DFT results

* POBr<sub>2</sub> + Br⁻ channel of DEA to gaseous POBr<sub>3</sub>: ωB97M-V//ωB97X-D3(BJ) (remark: not checked against measurements) thermodynamic energy threshold E<sub>thr</sub> at 0 K -0.47 eV
* dissociative electron attachment to gas-phase SiFBr<sub>3</sub> yielding SiBr<sub>3</sub>⁻ + F: CCSD(T)//ωB97X-D3(BJ) (remark: not checked against measurements) thermodynamic energy threshold E<sub>thr</sub> at 0 K 3.33 eV
* the gas-phase ion-pair formation e⁻ + OsOF3 → OsOF2⁺ + F⁻ + e⁻: CCSD(T)//ωB97X-D3(BJ) (remark: not checked against measurements; some of this molecule's thresholds have a large triples correction) thermodynamic energy threshold E<sub>thr</sub> at 0 K 10.07 eV
* gas-phase dissociative ionization e⁻ + Ta(O)Me3 → TaMe3 + O⁺ + 2 e⁻: B2GP-PLYP-D3(BJ)//ωB97X-D3(BJ) (remark: not checked against measurements; a ground state's spin is unsure) thermodynamic energy threshold E<sub>thr</sub> at 0 K 22.49 eV
* SH⁻ formation via the gas-phase ion-pair process Se(SH) + e → SH⁻ + Se⁺ + e: ωB97M-V//ωB97X-D3(BJ) (remark: not checked against measurements) thermodynamic energy threshold E<sub>thr</sub> at 0 K 10.13 eV
* the gas-phase ion-pair formation e⁻ + TaCl(OEt) → Ta(OEt)⁺ + Cl⁻ + e⁻: CCSD(T)//ωB97X-D3(BJ) (remark: not checked against measurements; a ground state's spin is unsure) thermodynamic energy threshold E<sub>thr</sub> at 0 K 8.34 eV
* gas-phase dissociative ionization e⁻ + ZnMeI → ZnI + CH3⁺ + 2 e⁻: PBE0-D3(BJ)//ωB97X-D3(BJ) (remark: not checked against measurements) thermodynamic energy threshold E<sub>thr</sub> at 0 K 12.95 eV
* electron-impact fragmentation of SnOBr gas into the cation SnBr⁺ and the atomic anion O⁻: CCSD(T)//ωB97X-D3(BJ) (remark: not checked against measurements) thermodynamic energy threshold E<sub>thr</sub> at 0 K 9.03 eV
* the gas-phase dissociative ionization e⁻ + BH2(NEtMe) → BH(NEtMe) + H⁺ + 2 e⁻: r2SCAN-D4//ωB97X-D3(BJ) (remark: not checked against measurements) thermodynamic energy threshold E<sub>thr</sub> at 0 K 17.90 eV
* gas-phase dissociative electron attachment e⁻ + Ge(NMe2)3 → Ge(NMe2)2⁻ + NMe2: B2GP-PLYP-D3(BJ)//ωB97X-D3(BJ) (remark: not checked against measurements) thermodynamic energy threshold E<sub>thr</sub> at 0 K 1.08 eV
* the gas-phase dissociative ionization e⁻ + BuPO3H2 → nBu + PO(OH)2⁺ + 2 e⁻, parent molecule: butylphosphonic acid: r2SCAN-D4//ωB97X-D3(BJ) (remark: not checked against measurements) thermodynamic energy threshold E<sub>thr</sub> at 0 K 11.70 eV
* gas-phase dissociative electron attachment e⁻ + TiCpCl → TiCp + Cl⁻: r2SCAN-D4//ωB97X-D3(BJ) (remark: not checked against measurements; a ground state's spin is unsure) thermodynamic energy threshold E<sub>thr</sub> at 0 K 1.95 eV